Calculated properties

one-layer AgGaP₂Se₆ sheet adopting the CuInP₂S₆ structure, energy-minimized from a polar starting model
functional: r2SCAN+rVV10
remark: not checked against measurements; it has no polar well
shortest Ag-Se distance (Ag with 6 neighbors): 2.85 Å
longest Ag-Se distance (Ag with 6 neighbors): 2.86 Å
Ga-Se distance (Ga with 6 neighbors): 2.62 Å